DFT results

Calculations on n-type carriers in α-BaCaAlF7 with HSE06 + spin-orbit coupling yield a highest power factor over relaxation time (300 K) of 3.0 ×10¹⁰ W/(m K² s), a highest power factor over relaxation time (600 K) of 8.1 ×10¹⁰ W/(m K² s) and a highest power factor over relaxation time (900 K) of 14 ×10¹⁰ W/(m K² s).
Calculations on p-type conduction in Ba4SrSn5O15 in P4/mmm with r2SCAN + spin-orbit coupling yield a highest power factor over relaxation time (300 K) of 16 ×10¹⁰ W/(m K² s), a highest power factor over relaxation time (600 K) of 35 ×10¹⁰ W/(m K² s) and a highest power factor over relaxation time (900 K) of 50 ×10¹⁰ W/(m K² s).
Calculations on p-type conduction in BaGaAlS4 in P4/nbm with HSE06 + spin-orbit coupling yield a highest power factor over relaxation time (300 K) of 13 ×10¹⁰ W/(m K² s), a highest power factor over relaxation time (600 K) of 25 ×10¹⁰ W/(m K² s) and a highest power factor over relaxation time (900 K) of 33 ×10¹⁰ W/(m K² s).
With HSE06 + spin-orbit coupling, we obtain for holes in Rb4CaBr6 in R-3c (remark: The holes are so heavy that they may hop rather than move in bands, which the calculation assumes) a highest power factor over relaxation time (300 K) of 2.6 ×10¹⁰ W/(m K² s), a highest power factor over relaxation time (600 K) of 3.4 ×10¹⁰ W/(m K² s) and a highest power factor over relaxation time (900 K) of 3.9 ×10¹⁰ W/(m K² s).
With r2SCAN + spin-orbit coupling, we obtain for p-type conduction in ordered Ba0.5Sr1.5Sn in Pmc21 (remark: The undoped crystal's own electrons and holes change the coefficient by 10 μV/K or more up to 10¹⁹ per cm³ at 600 K and up to 10²⁰ at 900 K, and the second set's often at heavier doping and lower temperature too. Those values, of which some even have their sign reversed, hang on the gap, and on giving electrons and holes the same relaxation time. r2SCAN usually makes a gap too narrow) a highest power factor over relaxation time (900 K) of 18 ×10¹⁰ W/(m K² s).
Calculations on p-type conduction in AlN in R3m with HSE06 + spin-orbit coupling yield a highest power factor over relaxation time (300 K) of 17 ×10¹⁰ W/(m K² s), a highest power factor over relaxation time (600 K) of 41 ×10¹⁰ W/(m K² s) and a highest power factor over relaxation time (900 K) of 64 ×10¹⁰ W/(m K² s).
Calculations on p-type conduction in cubic ZrP2O7 in Pa-3 with HSE06 + spin-orbit coupling (remark: The holes are so heavy that they may hop rather than move in bands, which the calculation assumes) yield a highest power factor over relaxation time (300 K) of 9.9 ×10¹⁰ W/(m K² s), a highest power factor over relaxation time (600 K) of 9.5 ×10¹⁰ W/(m K² s) and a highest power factor over relaxation time (900 K) of 10 ×10¹⁰ W/(m K² s).
Calculations on p-type conduction in Sr2BiScO6 in P21/c with HSE06 + spin-orbit coupling yield a highest power factor over relaxation time (300 K) of 34 ×10¹⁰ W/(m K² s), a highest power factor over relaxation time (600 K) of 43 ×10¹⁰ W/(m K² s) and a highest power factor over relaxation time (900 K) of 45 ×10¹⁰ W/(m K² s).